Computed values

BeCu2SnSe4 (space group I-4) by r2SCAN-L -> electron band mass 0.08 m_0
SrCaMgAsP (space group Cmc21) by r2SCAN+D3(BJ)-ATM -> electron band mass 0.36 m_0
Ca2SiSe4 (space group Ama2) by EV93 -> electron band mass 0.55 m_0
Sr2ZnO2I2 (space group C2/m) by PBEsol -> electron band mass 0.31 m_0
Al4NAs2Sb (space group I-4) by TASK -> electron band mass 0.21 m_0
Sc2TlO4F (space group C2/m) by mTASK -> electron band mass 0.39 m_0
In2GaSe3 (space group C2/m) by r2SCAN+D3(BJ) -> electron band mass 0.20 m_0
Pb3SnO6 (space group R-3) by LDA -> electron band mass 2.10 m_0
NaK2TlBr4 (space group Cmmm) by PBEsol (remark: doubtful) -> electron band mass 0.48 m_0
MgZn7S4O4 (space group Cm) by mTASK -> electron band mass 0.25 m_0
LaAg3AuIn (space group R3m) by HSE06 (remark: doubtful: the gap is so narrow that the bands may be inverted) -> electron band mass 0.10 m_0
Pb2LaNbO6 (space group I4/m) by r2SCAN+rVV10 -> electron band mass 0.35 m_0
BaSrBiTaO6 (space group Cm) by LDA -> electron band mass 0.52 m_0
MgSc2SiO6 (space group I4/m) by r2SCAN -> electron band mass 1.22 m_0
NaLi2As (space group Fm-3m) by AM05 -> electron band mass 0.29 m_0
NaInTe2 (space group P-4m2) by PBEsol+D3(BJ) -> electron band mass 0.14 m_0